Simulation summary

gaseous Mo(OH)4, name: tetrahydroxomolybdenum
functional: PBE0-D3(BJ)//ωB97X-D3(BJ)
remark: the singlet is spin-contaminated, so the true gap may differ much
electronic energy of the singlet relative to the triplet: 0.31 eV

a C vacancy near the interface of SiO2 on 4H-SiC(11-20), 3.8 Å into the 4H-SiC from interface 2, at a site bonded to 4 Si
functional: r2SCAN
remark: one site in one model; a metastable level in HSE06; includes a wider rearrangement of the stack; the carrier is trapped on other atoms nearby; the same calculation in HSE06 missed its lab check
transition level above valence band of 4H-SiC (-1/-2): 2.17 eV

H-covered Si(001)-(2×1) having one Ge atom as the nearest non-bonded neighbour of the reaction site among equivalent top-layer sites, reaction H* + H* → H2(g) (recombinative desorption) at neighbouring atoms of two dimers in one row (Si-H and Si-H), 2.36 nm² cell
functional: rev-vdW-DF2//r2SCAN+rVV10
remark: r2SCAN+rVV10 missed its lab check on barriers
activation barrier: 2.08 eV
reverse barrier (from the adsorbed products): -0.08 eV
overall barrier (largest rise from any state to a later one, desorption included): 2.24 eV

amorphous InGaZnO4 of low density (5.24 g/cm³), Ga atom (neighbours O at 1.83, 1.84 and 1.86 Å; H at 1.63 Å; nearest metal Zn at 3.10 Å; 1.63 Å from the defect) at an O vacancy holding one H (charge -1; as H on metal; the missing O was bonded to 1 In, 1 Ga and 1 Zn; nearest metals Zn at 1.6 Å, Ga at 2.1 Å, In at 2.7 Å, In at 3.6 Å and In at 3.7 Å)
functional: LAK ΔSCF on r2SCAN geometries
remark: not checked against measurements; a learned potential made the glass; metals trap two of the electrons, and in HSE06 such forms are almost never as stable as charge +1; includes a lasting rearrangement of the glass; without the cell's charged background, about 0.2 eV higher per unit of positive charge
core-level Ga 2p binding-energy shift (relative to its element's mean in the defect-free film): 0.52 eV

adsorbed F2 on amorphous SiO2 at an OH coverage of 4.1 groups per nm², coverage 0.69 per nm², reacted: split into F (on Si) and OHF (with OH from the surface, unbound), 1 F-F bond opened
functional: r2SCAN+rVV10
remark: this method missed its lab check; one small patch, and a learned potential made the glass; the surface is metastable, as it has a lower form; other products may be lower
reactive adsorption energy from the gas (negative if exothermic): -2.08 eV

(110)-oriented silicon terminated with one hydrogen per topmost surface atom, reaction Si-H* + BCl3 → Si-Cl* + BHCl2, 1.25 nm² cell, gas at 10 Pa
functional: transition-state theory on ωB97M-V//r2SCAN+rVV10
remark: r2SCAN+rVV10 missed its lab check on sticking probabilities
Arrhenius activation energy of the reaction from the adsorbed state (250 °C): 1.09 eV
log10 of the rate constant of the reaction from the adsorbed state in s⁻¹ (250 °C): 0.9
log10 of the reverse rate constant in s⁻¹ (250 °C): -1.0
log10 of the reaction probability per collision (250 °C): -12.2

an isolated pair of neutral Rb and Pd atoms, lowest electronic state found, spin-unrestricted
functional: scalar-relativistic r2SCAN
expectation value of S² (0.7 Å apart): 0.75
expectation value of S² (0.8 Å apart): 0.76
expectation value of S² (0.9 Å apart): 0.76
expectation value of S² (1 Å apart): 0.75
expectation value of S² (1.1 Å apart): 0.75
expectation value of S² (1.2 Å apart): 0.75

a single Pt adatom on bare TiN(111), ending in Ti
functional: RPBE
remark: the same calculation in r2SCAN+rVV10 missed its lab check on metal adatoms; the slab's magnetism may be an artefact
adsorption energy from the free atom (negative if bound): -6.170 eV

hexagonal La2O3 (space group P-3m1), hydrogen in an interstitial position, net spin 1 μB at charge 0 and 0 μB at charge -1, in a metastable form at charge 0
functional: HSE06 + one-dimensional multiphonon theory
remark: one charge is never the lowest (negative U); the host also self-traps holes; from an extrapolated curve; other routes probably dominate; near or past the s-wave limit, so it only shows fast capture; such values missed their lab check badly, and real capture can be far faster
direct multiphonon capture cross-section at 300 K (hole capture at charge -1): 4.8e-15 cm²
direct multiphonon capture cross-section at 150 K (hole capture at charge -1): 4.6e-15 cm²
direct multiphonon capture cross-section at 450 K (hole capture at charge -1): 5.2e-15 cm²
direct multiphonon capture coefficient at 300 K (hole capture at charge -1): 3.7e-08 cm³/s
activation energy of the capture cross-section near 300 K (hole capture at charge -1): 0.01 eV

Rh(PF3)2⁻ formation through loss of neutral PF3 in DEA to gaseous Rh(PF3)3
functional: r2SCAN-D4//ωB97X-D3(BJ)
remark: not checked against measurements
thermochemical threshold energy at 0 K: -1.01 eV

free-standing α-Al2O3(11-20) slab (corundum, R-3c) with 6 cation layers, indexed on a 4.8 × 4.8 × 13.0 Å cell, with 4 HF taken up on each face per 36 Å² cell
functional: r2SCAN+rVV10
remark: the same calculation in HSE06 missed its lab check; some molecules are loosely bound and turn easily; sensitive to the arrangement of H; the k-mesh can miss a band edge
ionisation energy (from the bulk band edge, mean of both faces): 8.04 eV

amorphous In-Ga-Zn oxide (In:Ga:Zn = 1:3:2), 11 O atoms (those within 4 Å of the defect) at an O vacancy (charge 0; the missing O was bonded to 3 Ga; nearest metals Ga at 1.4 Å, Ga at 1.6 Å, Ga at 3.3 Å, Zn at 3.3 Å and Zn at 3.3 Å)
functional: r2SCAN
remark: not checked against measurements; a learned potential made the glass
mean initial-state O 1s binding-energy shift (relative to the same atoms without the defect): -0.04 eV